According to PBEsol ΔSCF on r2SCAN+rVV10 geometries, a surface Ru atom (bonded to 9 Ru, and to F of the adsorbate; 1.2 Å below the adsorbate-free surface's top heavy atom; one of 2 alike) beside intact adsorbed HfF4 on Ru(0001) with one hcp-bound O atom per four top-layer Ru atoms (2×2 periodicity) (surface coverage 0.99 nm⁻²) (remark: its lab check passed, but had no case like this) has a Ru 3d5/2 BE (vs. E$_F$, one-point calibration to experiment) of 279.70 eV and a Ru 3d5/2 chemical shift referenced to the substrate's own Ru 3d5/2 line of -0.30 eV.